Computed values

When Ag5Cl3IBr [Imm2] is calculated with DFT-PBE (remark: doubtful: it includes the strain energy of another functional's geometry), the energy of mixing from Ag5Cl3I2 and Ag5Cl3Br2 in the Immm structure is 1.256 meV/atom.